{"compound": "cubic HfRu(110)/rhombohedral MoS₂(0001) junction", "method": "r2SCAN+rVV10", "shortest distance across [Å]": 2.30, "interface dipole [eV]": -0.49}